First-principles data

We ran r2SCAN on tetragonal YAg2Al2 in I4/mmm, #139 and found that its imaginary part of the dielectric constant due to interband transitions at 3 eV is 14 and its imaginary part of the dielectric constant due to interband transitions at 5 eV is 5.5.